{"compound": "CH₃NHCH₂CH₂_ads on nickel (111)", "method": "r²SCAN+rVV10//rev-vdW-DF2", "remark": "the same calculation in rev-vdW-DF2 missed its lab check", "formation energy E_f with respect to gaseous CH₄, NH₃ and H₂ [eV]": 2.02}